DFT results

LDA gives Al-doped SrHfO<sub>3</sub> perovskite with 1 Al on Hf sites and 1 interstitial hydrogen per 8 f.u. (most stable configuration found, fully relaxed, P1 symmetry, pseudocubic a ≤ b ≤ c) (remark: not checked against measurements) a lattice parameter along the a axis of 3.979 Å, a lattice constant b of 4.000 Å, a c-axis lattice constant of 4.043 Å, a V<sub>cell</sub>/Z of 64.34 Å^3, a mean bridging-anion bond angle between neighbouring octahedra of 159.1 ° and a greatest deviation of any interaxial angle from 90° of 0.2 °.